Relaxed structures from a DFT study of the reaction Ca-O + H2 → Ca-H + H-O of one molecule with one Ca-O bond in amorphous CaMgSi2O6

They can include metastable forms, forms that only their symmetry keeps from distorting, and reference structures, such as a clean host or a free molecule. Many lattices were held, and may come from another functional. Learned potentials proposed many of the starting structures, and made any amorphous part.

A cell of the film after the reaction (11 Ca, 2 H, 11 Mg, 66 O and 22 Si atoms), relaxed in r2SCAN+rVV10:
112
Lattice="11.088 0.1315 -0.0859 0.1292 11.3182 0.2728 -0.0881 0.2735 10.9862" pbc="T T T"
Ca 3.567 3.872 0.138
O 2.671 0.351 0.177
Si 8.743 8.998 0.398
O 0.097 6.737 0.625
O 1.921 9.04 0.614
Ca 7.023 5.481 0.702
O 9.233 5.019 0.782
O 4.933 7.86 0.842
O 5.336 10.5 0.852
O 8.668 7.479 0.995
H 9.753 2.441 1.187
O 1.55 4.289 1.269
Mg 1.875 6.243 1.261
O 6.85 2.662 1.401
Si 9.885 6.389 1.384
O 9.288 10.094 1.358
Mg 4.023 0.824 1.514
Ca 10.45 0.393 1.703
O 4.964 4.956 1.713
Si 5.133 9.147 1.842
Si 2.136 9.037 2.289
O 3.062 2.401 2.378
O 3.682 9.55 2.447
Si 1.802 3.401 2.603
O 5.497 0.803 2.814
Ca 9.184 3.807 2.8
O 1.943 7.512 2.751
Si 6.507 2.037 2.914
O 0.46 2.43 2.887
O 10.174 6.079 2.93
O 6.268 8.967 2.912
O 1.196 10.178 2.895
Si 5.6 4.794 3.185
O 7.192 5.181 3.151
O 7.965 1.91 3.575
O 5.596 3.213 3.661
O 1.826 4.439 3.85
O 10.555 0.588 4.223
Si 0.262 1.887 4.434
O 4.896 5.657 4.393
Ca 0.703 6.53 4.42
Ca 4.013 1.553 4.516
Mg 6.934 9.454 4.602
H 9.502 10.739 4.597
O 10.166 2.935 5.005
O 10.869 8.66 5.008
O 3.534 10.702 4.955
O 4.015 8.04 5.085
Ca 1.298 10.352 5.131
Mg 8.796 1.291 5.198
O 1.673 1.785 5.163
O 8.808 10.387 5.215
Ca 7.504 5.893 5.407
O 8.086 8.04 5.386
O 6.146 1.272 5.643
Mg 2.406 4.013 5.597
Si 4.261 6.508 5.649
Si 9.452 8.816 5.711
Si 4.144 9.5 5.782
O 4.034 3.199 6.132
O 2.8 5.949 6.12
O 5.693 9.715 6.249
O 9.742 5.712 6.321
Si 6.667 2.482 6.591
Mg 10.369 3.863 6.632
O 6.751 4.082 6.609
O 5.412 6.576 6.802
O 8.164 1.929 7.006
O 3.116 9.452 7.086
O 1.23 3.826 7.16
O 9.76 8.834 7.324
Mg 6.229 11.251 7.441
Si 4.289 3.093 7.693
O 5.648 2.174 7.927
Si 9.412 5.807 7.948
Ca 6.415 8.156 8.132
O 7.662 10.137 8.123
O 7.905 6.371 8.178
O 0.582 1.554 8.299
O 3.074 2.088 8.271
Mg 6.116 5.238 8.335
O 10.097 11.189 8.336
Si 1.58 2.811 8.383
O 9.489 4.197 8.368
Ca 2.008 5.832 8.386
Si 9.183 9.864 8.426
O 4.244 4.428 8.573
Si 2.81 9.091 8.621
Mg 8.25 2.797 8.805
O 10.691 6.354 8.774
O 1.567 8.127 8.781
Si 10.57 0.922 9.132
O 4.16 8.41 9.247
O 5.399 11.005 9.253
O 2.535 10.536 9.369
Mg 3.8 0.83 9.595
O 1.578 3.71 9.697
O 9.613 1.947 9.825
Mg 11.091 7.917 9.765
O 6.87 3.683 9.922
O 5.702 6.534 9.911
O 9.518 9.147 9.897
O 7.005 1.022 10.463
Si 4.411 7.321 10.488
Ca 10.581 4.056 10.59
Si 6.306 10.928 10.589
O 3.062 6.442 10.682
O 7.186 9.577 10.717
O 0.315 11.248 10.697
O 4.725 2.191 10.846
Si 6.333 2.486 10.88
Si 1.846 10.745 10.858

A cell of the film after the gas was taken out (11 Ca, 11 Mg, 66 O and 22 Si atoms), relaxed in r2SCAN+rVV10:
110
Lattice="11.088 0.1315 -0.0859 0.1292 11.3182 0.2728 -0.0881 0.2735 10.9862" pbc="T T T"
Ca 3.648 3.921 0.148
O 2.737 0.29 0.22
Si 8.727 8.941 0.286
O 0.107 6.644 0.515
Ca 7.075 5.376 0.65
O 2.012 8.956 0.708
O 8.673 7.396 0.824
O 5.014 7.873 0.849
O 9.31 4.921 0.891
O 5.432 10.491 0.906
O 1.607 4.343 1.213
Mg 1.925 6.306 1.231
O 6.806 2.735 1.27
Si 9.902 6.387 1.348
O 9.251 9.999 1.293
Mg 4.083 0.849 1.48
O 5.044 4.994 1.718
Si 5.215 9.127 1.892
O 3.058 2.429 2.319
Ca 10.509 11.43 2.251
Si 2.223 8.979 2.388
Si 1.775 3.414 2.535
O 3.761 9.514 2.51
O 0.373 2.448 2.705
O 5.552 0.874 2.773
Si 6.574 2.106 2.803
O 2.004 7.449 2.809
O 10.175 6.249 2.913
Ca 9.226 4.051 3.046
O 6.318 8.924 2.994
O 1.241 10.088 2.985
Si 5.658 4.854 3.201
O 7.245 5.268 3.201
O 8.105 1.961 3.283
O 5.701 3.253 3.63
O 1.745 4.431 3.797
O 10.599 0.648 4.238
Si 0.25 1.959 4.323
Ca 4.02 1.588 4.415
O 4.903 5.703 4.377
Ca 0.684 6.569 4.474
Mg 6.977 9.454 4.701
Mg 8.646 1.02 4.906
O 10.223 3.072 4.874
O 1.702 1.898 4.983
O 3.496 10.747 4.99
O 10.818 8.666 5.067
O 8.657 10.414 5.068
O 3.95 8.058 5.152
Ca 1.224 10.361 5.238
Ca 7.517 6.006 5.489
O 6.632 1.312 5.592
Mg 2.28 3.899 5.557
Si 4.245 6.505 5.651
Si 9.439 9.137 5.745
O 8.139 8.136 5.84
Si 4.106 9.538 5.814
O 3.998 3.163 6.035
O 2.797 5.882 6.097
O 9.653 5.493 6.331
O 5.652 9.776 6.267
Si 6.921 2.55 6.615
O 6.742 4.132 6.556
Mg 10.114 3.573 6.697
O 5.408 6.596 6.796
O 8.457 2.216 7.089
O 1.105 3.652 7.144
O 3.094 9.518 7.134
O 10.045 9.625 7.259
Mg 6.214 11.327 7.417
Si 4.342 3.041 7.576
O 5.704 2.087 7.749
Si 9.431 5.71 7.943
Ca 6.571 8.176 8.023
O 7.658 10.242 8.106
O 3.1 2.054 8.195
O 7.945 6.309 8.221
Mg 6.156 5.214 8.316
Ca 2.114 5.811 8.326
Si 1.614 2.792 8.409
O 9.578 4.169 8.548
O 4.329 4.36 8.482
Si 9.183 10.191 8.5
O 0.632 1.531 8.689
O 10.726 6.366 8.671
Si 2.839 9.076 8.657
O 1.633 8.062 8.794
O 9.674 11.649 9.003
Mg 8.48 2.679 9.077
O 4.218 8.43 9.255
O 5.363 11.031 9.263
O 2.478 10.484 9.446
Mg 3.737 0.807 9.565
O 1.755 3.811 9.632
Si 10.627 1.086 9.658
Mg 11.08 7.93 9.661
O 6.892 3.628 9.801
O 9.524 9.164 9.796
O 5.747 6.503 9.912
O 7.036 1.021 10.409
O 9.896 2.234 10.479
Ca 10.838 4.455 10.504
Si 4.489 7.337 10.49
O 7.175 9.551 10.624
Si 6.304 10.918 10.567
O 3.137 6.461 10.689
O 4.71 2.171 10.766
Si 6.305 2.476 10.775
Si 1.891 10.67 10.978
O 0.343 11.163 10.988

A cell of the film with the gas or its products, at a minimum along the reaction's path (11 Ca, 2 H, 11 Mg, 66 O and 22 Si atoms), relaxed in r2SCAN+rVV10:
112
Lattice="11.6196 -0.3585 -0.2594 -0.3562 11.3331 -0.1725 -0.2551 -0.1723 10.9692" pbc="T T T"
O 8.656 7.324 -0.2
H 5.657 2.46 -0.137
Si 3.218 5.11 -0.057
Mg 4.048 7.825 -0.072
O 10.842 8.977 -0.138
O 11.094 6.433 0.084
Si 7.518 10.493 0.099
Ca 4.277 0.228 0.335
O 2.325 6.366 0.356
Si 10.132 7.691 0.517
O 2.736 9.278 0.54
O 6.089 11.043 0.547
H 5.873 2.669 0.555
Ca 10.78 -0.308 0.757
Si 1.644 2.599 0.782
O 4.448 5.048 0.998
O 8.389 9.939 1.325
O 2.494 1.389 1.361
O 8.865 4.752 1.383
Mg 0.833 6.301 1.646
O 8.024 2.223 1.731
O 1.002 3.701 1.816
O 9.849 7.614 2.115
O 4.166 7.976 2.099
Si 2.7 8.826 2.114
Si 8.051 3.746 2.346
Mg 6.887 0.739 2.373
O 6.441 4.108 2.363
Si 4.954 4.611 2.46
O 4.998 1.012 2.63
O 1.5 7.859 2.592
Mg 8.235 8.597 2.659
O 6.7 7.556 2.812
O 0.238 0.448 2.985
Mg 2.176 0.394 3.014
Mg 9.554 5.807 2.983
O 3.986 3.469 3.06
O 2.782 10.074 3.131
O -0.161 5.512 3.203
Si 5.21 7.402 3.242
Si 0.306 3.968 3.276
O 10.886 2.443 3.362
O 4.825 5.829 3.544
Si 4.489 2.066 3.733
O 8.601 4.161 3.815
O 6.676 10.919 3.77
Si 11.107 0.898 3.92
O 9.59 0.344 4.064
O 3.193 1.333 4.417
O 1.48 3.901 4.407
O 8.546 9.248 4.532
Ca 0.528 7.751 4.648
O 4.74 8.18 4.62
Ca 4.45 10.659 4.598
Si 8.045 10.846 4.613
O 9.801 6.847 4.778
O 5.602 2.37 4.863
O 0.371 1.235 5.528
Si 9.567 8.295 5.47
O 10.972 9.037 5.607
Mg 2.123 2.047 5.848
Ca 5.582 4.548 5.816
Si 1.467 4.777 5.795
O 1.828 6.325 5.79
Ca 9.049 4.69 5.935
O 7.232 6.115 6.031
O 8.12 0.095 6.243
Si 4.656 7.878 6.24
Mg 6.673 1.467 6.287
O -0.051 4.584 6.433
O 3.399 8.868 6.626
O 2.529 3.899 6.656
O 7.474 3.267 6.823
O 4.465 6.391 6.788
O 6.09 8.461 6.799
O 5.144 0.336 6.888
O 8.717 8.207 6.894
Si 7.306 7.363 6.997
Ca 0.117 11.11 7.183
O 2.619 0.935 7.439
Mg 2.782 6.139 7.825
O 5.281 3.718 7.969
Si 4.076 0.452 8.097
Si -0.159 4.831 8.093
O 9.964 4.958 8.059
Si 2.755 9.094 8.151
O 1.186 9.367 8.184
Si 6.79 3.14 8.311
Ca 8.418 -0.27 8.376
O 10.586 0.536 8.461
O 7.158 6.83 8.549
Ca 3.084 3.055 8.635
O 0.979 5.855 8.568
O 7.086 1.603 8.743
O 0.187 3.324 8.728
O 3.606 10.339 8.748
O 3.059 7.77 9.023
Si 10.87 1.885 9.301
Mg 5.593 5.332 9.267
O 4.255 1.383 9.408
O 3.632 5.159 9.465
O 7.144 4.06 9.621
O 7.099 9.227 9.81
Ca 0.723 7.833 9.916
O 9.642 2.643 9.978
Si 7.05 7.605 10
Ca 9.172 4.862 10.18
O 5.646 7.031 10.518
O 8.567 0.133 10.6
Mg 7.906 2.018 10.626
O 0.222 1.738 10.84
O 2.276 3.448 10.812

A cell of the film after the reaction (11 Ca, 2 H, 11 Mg, 66 O and 22 Si atoms), relaxed in r2SCAN+rVV10:
112
Lattice="11.6196 -0.3585 -0.2594 -0.3562 11.3331 -0.1725 -0.2551 -0.1723 10.9692" pbc="T T T"
O 8.72 7.269 -0.258
Si 3.262 5.196 -0.099
Mg 4.18 7.987 -0.069
O 10.876 8.992 -0.129
Ca 4.564 0.355 0.149
O 11.147 6.444 0.092
Si 7.473 10.347 0.067
H 6.194 1.826 0.449
O 2.393 6.426 0.39
Si 10.161 7.695 0.507
O 2.746 9.314 0.556
O 6.003 10.584 0.637
Ca 10.674 -0.293 0.745
Si 1.557 2.807 0.736
O 4.528 4.981 0.9
O 8.462 9.823 1.217
O 2.621 1.74 1.445
O 8.993 4.723 1.431
Mg 0.869 6.329 1.664
O 0.953 3.875 1.795
O 8.246 2.175 1.884
H 3.319 2.335 1.873
O 9.851 7.619 2.101
O 4.203 7.98 2.09
Si 2.732 8.835 2.119
Mg 6.853 0.792 2.169
O 6.562 4.084 2.308
Si 8.182 3.71 2.398
Si 5.072 4.555 2.352
O 1.537 7.873 2.615
Mg 8.223 8.597 2.641
O 4.989 0.897 2.739
O 6.73 7.491 2.801
O 0.343 0.59 2.861
O 4.093 3.349 2.871
Mg 9.558 5.86 3.011
Mg 2.248 0.387 3.059
Si 5.233 7.341 3.212
O 2.81 10.064 3.166
Si 0.303 4.071 3.313
O -0.141 5.614 3.276
O 10.931 2.509 3.38
O 4.842 5.75 3.454
O 6.788 10.947 3.614
Si 4.57 2.045 3.789
Si 11.184 0.942 3.853
O 8.649 4.22 3.867
O 9.712 0.3 3.968
O 3.202 1.427 4.413
O 1.528 3.986 4.383
O 8.573 9.266 4.496
Ca 4.622 10.591 4.474
Si 8.114 10.886 4.516
O 4.77 8.113 4.597
Ca 0.556 7.773 4.667
O 9.841 6.887 4.801
O 5.662 2.454 4.875
O 0.429 1.228 5.468
Si 9.585 8.342 5.465
O 10.991 9.08 5.608
Ca 5.673 4.606 5.806
Si 1.497 4.802 5.815
O 1.841 6.353 5.848
Mg 2.136 2.07 5.854
O 7.268 6.203 5.94
Ca 9.105 4.777 5.957
O 8.18 0.13 6.151
Si 4.668 7.868 6.225
Mg 6.742 1.501 6.312
O -0.014 4.577 6.462
O 2.553 3.894 6.643
O 3.402 8.845 6.603
O 5.156 0.33 6.749
O 7.53 3.376 6.797
O 4.487 6.385 6.773
O 6.085 8.485 6.796
O 8.718 8.272 6.885
Si 7.32 7.402 6.963
Ca 0.145 11.119 7.175
O 2.629 0.934 7.393
Mg 2.808 6.192 7.833
O 5.337 3.777 7.947
Si 4.114 0.47 7.978
Si -0.13 4.822 8.127
O 10.001 4.964 8.1
Si 2.797 9.12 8.134
O 1.229 9.395 8.191
Ca 8.402 -0.282 8.338
Si 6.838 3.166 8.271
O 10.602 0.468 8.531
O 7.104 1.59 8.533
O 7.184 6.776 8.486
Ca 3.174 3.101 8.602
O 1.03 5.817 8.613
O 3.676 10.374 8.675
O 0.142 3.294 8.763
O 3.119 7.821 9.04
O 4.345 1.428 9.257
Si 10.833 1.848 9.327
Mg 5.632 5.296 9.308
O 3.666 5.204 9.422
O 7.175 3.992 9.649
O 7.167 9.157 9.707
Si 7.116 7.545 9.94
O 9.591 2.536 10.037
Ca 0.788 7.884 9.97
Ca 9.223 4.796 10.232
O 5.713 7.006 10.503
O 8.364 0.113 10.601
Mg 7.711 2.006 10.676
O 2.226 3.564 10.752
O 0.255 1.739 10.885

A cell of the film with the gas or its products, at a minimum along the reaction's path (11 Ca, 2 H, 11 Mg, 66 O and 22 Si atoms), relaxed in r2SCAN+rVV10:
112
Lattice="11.088 0.1315 -0.0859 0.1292 11.3182 0.2728 -0.0881 0.2735 10.9862" pbc="T T T"
Ca 3.618 3.956 0.202
Si 8.676 8.914 0.185
O 2.667 0.333 0.301
O 0.078 6.745 0.523
Ca 7.069 5.334 0.661
O 8.61 7.37 0.729
O 5.075 7.902 0.835
O 5.358 10.539 0.816
O 9.324 4.945 0.944
O 2.082 8.979 0.871
Mg 1.914 6.403 1.196
O 9.263 9.941 1.182
O 6.781 2.77 1.266
O 1.585 4.45 1.254
Si 9.876 6.44 1.338
Mg 4.038 0.961 1.485
O 5.039 5.044 1.73
Si 5.299 9.192 1.829
O 3.032 2.533 2.333
Si 2.364 8.93 2.54
Si 1.737 3.506 2.569
O 3.909 9.445 2.627
O 5.52 0.91 2.749
O 0.34 2.572 2.712
Si 6.53 2.155 2.805
O 6.533 9.13 2.811
O 10.128 6.411 2.916
O 2.102 7.38 2.863
Ca 9.208 4.072 3.083
Ca 10.233 10.245 3.059
Si 5.592 4.882 3.237
O 7.181 5.305 3.287
O 1.396 9.966 3.258
O 8.028 2.071 3.357
O 5.62 3.276 3.623
O 1.696 4.473 3.87
H 6.38 7.559 4.021
O 10.571 0.619 4.226
Si 0.202 1.937 4.25
Ca 4.014 1.635 4.418
O 4.723 5.656 4.388
Ca 0.708 6.591 4.486
H 6.114 7.542 4.725
Mg 6.931 9.485 4.679
Mg 8.634 1.092 4.917
O 1.651 1.821 4.948
O 10.18 3.011 4.882
O 8.639 10.427 4.945
O 10.74 8.79 4.962
O 3.584 10.788 5.069
O 3.847 8.048 5.243
Ca 1.36 10.605 5.439
O 6.567 1.304 5.594
Mg 2.218 3.877 5.609
Ca 7.575 6.003 5.573
Si 4.169 6.472 5.701
Si 9.418 9.215 5.779
Si 4.099 9.525 5.879
O 8.169 8.198 5.965
O 3.936 3.147 6.078
O 2.724 5.868 6.179
O 9.695 5.466 6.334
O 5.663 9.707 6.284
O 6.725 4.129 6.538
Si 6.885 2.548 6.609
Mg 10.11 3.527 6.704
O 5.376 6.574 6.802
O 8.428 2.194 7.054
O 1.063 3.562 7.182
O 3.084 9.595 7.2
O 10.078 9.82 7.206
Mg 6.153 11.337 7.389
Si 4.305 3.032 7.616
O 5.688 2.108 7.761
Si 9.447 5.674 7.95
Ca 6.606 8.174 8.013
O 7.651 10.299 8.032
O 7.947 6.272 8.174
O 3.083 2.037 8.25
Mg 6.147 5.191 8.327
Ca 2.101 5.8 8.399
Si 1.582 2.748 8.473
O 4.305 4.362 8.506
Si 9.161 10.273 8.473
O 9.573 4.139 8.555
O 10.725 6.362 8.673
Si 2.856 9.089 8.718
O 9.474 0.381 8.807
O 0.642 1.467 8.786
O 1.635 8.085 8.832
Mg 8.486 2.613 9.076
O 4.25 8.417 9.243
O 5.327 11.068 9.209
Mg 3.692 0.788 9.63
Mg 11.046 7.949 9.636
O 2.536 10.454 9.575
O 1.729 3.8 9.673
O 9.454 9.139 9.684
Si 10.61 1.048 9.767
O 6.898 3.636 9.792
O 5.774 6.491 9.919
O 7.008 1.047 10.381
O 9.893 2.255 10.496
Si 4.529 7.343 10.493
O 7.127 9.576 10.547
Si 6.273 10.956 10.504
Ca 10.811 4.372 10.576
O 3.159 6.493 10.695
O 4.687 2.207 10.774
Si 6.287 2.501 10.769
O 0.314 11.025 10.96
Si 1.874 10.661 11.086

A cell of the film after the reaction (11 Ca, 2 H, 11 Mg, 66 O and 22 Si atoms), relaxed in r2SCAN+rVV10:
112
Lattice="11.088 0.1315 -0.0859 0.1292 11.3182 0.2728 -0.0881 0.2735 10.9862" pbc="T T T"
Ca 3.69 3.962 0.07
O 2.76 0.292 0.25
O 0.12 6.727 0.487
O 8.662 7.433 0.644
O 9.277 4.974 0.775
Ca 6.998 5.638 0.844
O 5.171 7.837 0.839
O 2.083 8.963 0.813
O 5.497 10.459 0.902
O 1.619 4.371 1.085
O 9.243 10.01 1.12
O 6.774 2.865 1.25
Mg 1.962 6.327 1.175
Si 9.876 6.427 1.225
Mg 4.104 0.926 1.442
O 4.919 5.132 1.798
Si 5.312 9.101 1.886
O 3.075 2.47 2.212
Si 1.766 3.419 2.395
O 0.366 2.476 2.545
Si 2.332 8.917 2.489
O 3.878 9.428 2.561
O 5.542 0.979 2.734
Si 6.507 2.25 2.793
O 10.008 6.346 2.814
O 2.043 7.371 2.819
Ca 9.196 4.032 2.875
O 6.435 8.895 2.977
Ca 10.231 10.32 2.994
O 1.388 9.992 3.193
Si 5.515 4.977 3.284
O 7.112 5.387 3.266
O 8.003 2.15 3.358
O 5.588 3.359 3.638
O 1.729 4.403 3.664
Si 0.2 1.982 4.131
O 10.509 0.697 4.214
Ca 4.013 1.713 4.385
Ca 0.514 6.563 4.39
O 4.736 5.811 4.499
O 10.298 3.214 4.701
Mg 6.92 9.405 4.741
O 1.65 1.809 4.828
O 10.709 8.807 4.846
Mg 8.561 1.057 4.868
O 8.606 10.417 4.873
O 3.68 8.189 5.037
O 3.641 10.882 5.073
Ca 1.386 10.676 5.357
O 6.549 1.298 5.521
Mg 2.093 3.854 5.458
Ca 7.675 6.01 5.465
Si 3.678 6.597 5.482
O 2.23 5.924 5.744
Si 9.423 9.236 5.703
Si 4.087 9.563 5.835
O 8.187 8.2 5.937
O 3.885 3.32 6.045
O 9.745 5.546 6.318
O 5.648 9.629 6.291
Si 6.917 2.548 6.519
O 6.822 4.144 6.499
Mg 10.113 3.555 6.564
O 8.481 2.163 6.894
H 6.277 6.548 7.042
O 1.034 3.466 7.063
H 5.164 6.624 7.142
O 4.12 6.71 7.062
O 10.119 9.865 7.108
O 3.101 9.623 7.163
Mg 6.138 11.331 7.365
O 5.705 2.115 7.645
Si 4.359 3.106 7.553
Si 9.583 5.667 7.952
O 7.728 10.389 7.962
O 3.146 2.082 8.164
Ca 2.226 5.87 8.221
Ca 6.865 8.208 8.205
Si 1.631 2.77 8.378
O 9.651 4.088 8.438
O 8.175 6.312 8.409
Si 9.244 10.35 8.393
O 4.491 4.362 8.528
Mg 6.43 5.097 8.487
O 9.574 0.448 8.746
O 10.905 6.282 8.663
Si 2.905 9.101 8.679
O 0.771 1.475 8.829
O 1.691 8.091 8.781
Mg 8.589 2.554 8.98
O 5.377 11.106 9.242
O 4.304 8.507 9.286
O 1.814 3.883 9.511
O 2.539 10.472 9.512
Mg 3.714 0.834 9.559
O 9.538 9.194 9.602
O 7.015 3.536 9.713
Mg 0.034 7.789 9.678
Si 10.698 1.085 9.765
O 5.823 6.511 9.908
Ca 10.873 4.422 10.447
O 7.183 9.569 10.436
O 7.077 1.015 10.451
O 9.954 2.287 10.466
Si 4.557 7.364 10.459
Si 6.314 10.95 10.539
O 4.766 2.188 10.734
O 3.199 6.511 10.654
Si 6.367 2.494 10.758
Si 1.92 10.654 11.039
O 0.358 11.052 10.972
Si 8.652 9.241 11.082
